* Zr2RuSi3 (P63/mmc): revTPSS density of electronic states g(E) within roughly 0.4 eV on either side of the Fermi level 0.570 states/eV per atom
* AuAg3Sb4Te4 (P1, no. 1), Cm-type ordering: optB88-vdW density of electronic states g(E) within roughly 0.4 eV on either side of the Fermi level 0.296 states/eV per atom